Computed values

Compound  Space group  System  Functional  Remark  N↑ − N↓ summed over all Hf atoms [electrons]  N↑ − N↓ summed over all O atoms [electrons]  N↑ − N↓ summed over all Sn atoms [electrons]
monoclinic HfO2  P21/c  tin substitutional on hafnium, q = -1, S = 1/2, approximately C1 symmetry  HSE06  this charge is never the stable one  0.08  0.50  0.41